DFT results

4H-SiC [P63mc], Ge on Si's site next to a vacancy of C, on the hexagonal site of Si and the quasi-cubic site of C, net spin 1 μB at charge -1 and 0 μB at charge -2 / HSE06 hybrid DFT (remark: such barriers missed their lab check, and real ones can be far lower) / classical electron capture barrier at charge -1 from the configuration coordinate diagram: 0.04 eV / electron capture barrier from Marcus theory (initial charge state -1): 0.03 eV / Marcus barrier for hole capture in charge state -2: 1.69 eV
reaction IrCl(CO)3* → IrCl(CO)2* + CO* on Si-terminated IrSi(011) (axes b < a < c) precovered with 7.6 Cl per nm², 1.57 nm² cell / harmonic transition-state theory on r²SCAN+rVV10//rev-vdW-DF2 (remark: the same calculation in rev-vdW-DF2 missed its lab check on clean surfaces' barriers; the layer rearranges into a higher form than its reference, and a lower one may exist; may be too fast, as any rise to the separated fragments isn't counted) / log₁₀ of the reaction probability per gas-surface collision at 300 °C, without blocking by the layer: -1.0
wurtzite aluminium nitride, nearest-neighbor Li_Al–Sc_Al pair, charge -1, spin 1/2, about Cs symmetry, nucleus: N with 3 Al at 1.82 to 1.85 Å and 1 Li at 1.95 Å, 3.21 Å from the atom with the most spin, mean of 2 alike / PBEsol on HSE06 geometries / isotropic hyperfine parameter A_iso of ¹⁴N: 4.16 MHz / ¹⁴N anisotropic hyperfine constant b (A∥ = a + 2b): 4.71 MHz / local spin population from Voronoi analysis: 0.098 electrons
zinc-blende GaAs [F-43m], vanadium (V, which isn't a vacancy) on Ga's site, charge -1, spin 3/2, about C3v symmetry, nucleus: As with 4 Ga at 2.44 to 2.45 Å, 6.31 Å from the atom with the most spin, mean of 3 alike / DD-PBE0 on HSE06 geometries (remark: the isotropic part lacks core polarization) / Fermi contact hyperfine constant of ⁷⁵As: 24.4 MHz / ⁷⁵As anisotropic HFCC (A∥ − A_iso)/2: 1.01 MHz